DFT results

With r2SCAN, we obtain for ZrF4 (I4/mmm, No. 139) a density of 4.10 g/cm³ and a cohesive energy of 5.76 eV/atom. As measured, ZrF4 (C2/c) has a density of 4.6 g/cm³ (289 K) and a cohesive energy of 5.85 eV per atom (heats of formation).
With PBE, we obtain for CsLaIrO6 (P312) a density of 4.81 g/cm³, an energy above competing phases of 56 meV/atom and a cohesive energy of 4.93 eV/atom.
With PBE, we obtain for LuFe8Co4 (I4/mmm, No. 139) a density of 8.68 g/cm³, an energy above competing phases of 26 meV/atom, a cohesive energy of 4.96 eV/atom and a states at Fermi level of 0.88 per eV per atom.
With r2SCAN, we obtain for InF3 (R-3c, No. 167) a density of 4.83 g/cm³, an energy above competing phases of -919 meV/atom and a cohesive energy of 4.06 eV/atom. When it is measured, the density is 4.4 g/cm³ and the cohesive energy is 4.31 eV per atom (heats of formation).